CuPt-ordered Ga0.5Al0.5As in R3m, Ge replacing As (next to 3 Al and 1 Ga), 1 of 14 replaced / DFT-LDA / lattice constant a: 3.975 Å / lattice constant c: 19.60 Å / mean distance from the doped site to its 4 nearest neighbours: 2.410 Å / change in volume per atom: 0.228 %
GaAl2N2As in I-4m2 / DFT-LDA / density of states within about 0.2 eV of the Fermi level: 0.147 states/eV per atom
triclinic In4Ga2As3P3 in P1 / GGA-PBEsol (remark: doubtful: it relaxed to a cell whose proportions differ from the given one's by over 8%) / electron effective mass: 0.02 m_e
tetragonal La2Pt2BiSb in P-4m2 / r2SCAN meta-GGA / volume: 27.2 Å³/atom